Computed values

α-quartz SiO2 in P3221, F_{i}-N_{O} pair, net magnetization 1 μB (q = +1), 0 μB (q = 0)
functional: DD-r2SCAN
remark: such values missed their lab check
emission width at 0 K (electron capture at charge +1): 0.79 eV
emission width at 0 K (hole capture at charge 0): 0.77 eV

reaction Al(CH3)3* → Al(CH3)2* + CH3* on Al/Ni-terminated NiAl(110) precovered with 2.4 dmap per nm², 1.64 nm² cell, dmap: 1-dimethylamino-2-propoxide
functional: harmonic transition-state theory on rev-vdW-DF2
remark: this method missed its lab check on clean surfaces' barriers; the layer has a lower arrangement that the search missed; the saddle has no imaginary mode on a rigid slab
log10 of the forward rate constant in s⁻¹ (200 °C): 6.9
log10 of the forward rate constant in s⁻¹ (300 °C): 7.3
log10 of the forward rate constant in s⁻¹ (400 °C): 7.6

PtSi in Pnma, freestanding 1.45 nm (010) film, number of atomic layers N = 8
functional: RPBE on rescaled r2SCAN geometries
remark: this method missed its lab check on elements' work functions
work function: 4.78 eV

amorphous Ga-Zn oxide (Ga:Zn = 5:1), Ga atom (bonded to 4 O; to 5 O without the defect; 2.71 Å from the defect) at interstitial H (charge -1; as H on metal; nearest metals Ga at 1.6 Å, Ga at 2.6 Å, Ga at 2.7 Å, Ga at 2.8 Å and Zn at 2.9 Å)
functional: r2SCAN meta-GGA
remark: not checked against measurements; a learned potential made the glass; usually not the lowest form at this charge; without the cell's charged background, about 0.2 eV higher per unit of positive charge; with the core hole its sign may differ
initial-state Ga 1s binding-energy shift (relative to its element's mean in the defect-free film): 0.63 eV
initial-state Ga 1s binding-energy shift (relative to the same atom without the defect): 0.54 eV

a-InGaZnO (In:Ga:Zn = 2:3:1), O atom (bonded to 2 In and 2 Zn; 3.52 Å from the defect) at interstitial H (charge +1; as a hydroxyl; nearest metals Ga at 2.6 Å, Ga at 2.6 Å, In at 2.7 Å, Zn at 2.8 Å and Ga at 2.8 Å)
functional: LAK on r2SCAN geometries
remark: such values missed their lab check; a learned potential made the glass; includes a lasting rearrangement of the glass
quadrupole coupling C_Q of ¹⁷O: -1.68 MHz

Nb4N3 in I4/mmm, K migration by the vacancy mechanism, on Nb's site, paired with a vacancy of Nb
functional: PBEsol on r2SCAN geometries
remark: not checked against measurements; activation energies built on it missed their lab check
migration barrier (within the (001) plane): 3.80 eV
upper bound on the migration barrier (in all three dimensions): 4.87 eV
top of the highest hop in which the guest moves (above the lowest guest-vacancy pair): 2.98 eV

orthorhombic Hf0.5Zr0.5O2 thin film between (111)-oriented TiN electrodes, with 5.6 additional oxygen atoms per square nanometer, Hf atom (bonded to 6 O at 2.00 to 2.34 Å and 1 Cl at 2.62 Å; bonded to the added Cl; 2.9 Å into the orthorhombic Hf0.5Zr0.5O2 from the electrode's outer plane that the polarization points towards) at interstitial Cl (1.5 Å into the orthorhombic Hf0.5Zr0.5O2 from the electrode's outer plane that the polarization points towards) in a stack
functional: LAK ΔSCF on r2SCAN geometries
remark: atoms' shifts narrowly missed their lab check; one small model of the interface; the oxide has a head-to-head domain wall; includes a wider rearrangement of the stack; atoms move off their sites; a final state screened by an electron from the metal, up to 1 eV under the poorly screened one; the oxide's binding energies are probably too high
difference of the Hf 4f binding energy from that of gaseous HfF4 (the solid's counted from the Fermi level, and the gas's from the vacuum level): -8.06 eV

amorphous InGaZnO4 quenched at 3 K/ps, O atom (bonded to 1 In and 3 Zn; 3.12 Å from the defect) at an O vacancy holding two H (charge 0; as two H on metals; the missing O was bonded to 2 In and 2 Zn; nearest metals In at 2.0 Å, Zn at 2.0 Å, Zn at 2.2 Å, In at 2.7 Å and Ga at 3.3 Å)
functional: LAK on r2SCAN geometries
remark: such values missed their lab check; a learned potential made the glass; the sign means little, as η is near 1
quadrupole coupling C_Q of ¹⁷O: -2.37 MHz